Simulation summary

Crystal	Case	Theory	Remark	Shortest H-bond distance r(H···N), surface O-H donor [angstrom]	Largest N-H bond length change upon adsorption [angstrom]
NH2 on an amorphous SiO2 film surface with [OH] = 4.1 nm⁻²	molecular adsorbate, areal density 0.69 nm⁻²	r²SCAN+rVV10	one small patch, and a learned potential made the glass; the surface is metastable, as it has a lower form	1.67	-0.004